DFT results

DFT-HSE06 gives Zn5SeTe4 in #82 a calculated E_gap of 2.2 eV.